Crystal & Symmetry & System & Functional & Result \\
\hline
GeSiN$_{2}$O & P2$_{1}$ & -1.5% biaxial strain in the (100) plane & DFT (PBE) & average volume per atom 12.9 Å3/atom \\
CrOBr & - & atomically thin sheet, +1.5% biaxial strain in its plane & optB86b-vdW & m$_{e}$* 0.92 m_0 \\